According to r2SCAN+rVV10, the B_i defect in cubic CdMg3Te4 (P-43m) (atomically ordered alloy) has a boron Bader net charge at a total defect charge of +3 of 0.10 e, a boron Bader net charge at a total defect charge of +1 of -0.05 e, a boron Bader net charge at a total defect charge of 0 of -0.43 e and a boron Bader net charge at a total defect charge of -1 of -0.82 e.